r2SCAN+rVV10 predicts that C15H9N (Fdd2) has a stiffness coefficient c44 of 6.2 GPa, a stiffness coefficient c55 of 1.0 GPa and a stiffness coefficient c66 of 1.8 GPa.
r2SCAN gives hexagonal Zn₆HfY₂ (P6/mmm, no. 191) a spectral reflectance R(λ) at 450 nm of 37 %, a spectral reflectance R(λ) at 550 nm of 50 %, a spectral reflectance R(λ) at 633 nm of 58 % and a spectral reflectance R(λ) at 650 nm of 59 %.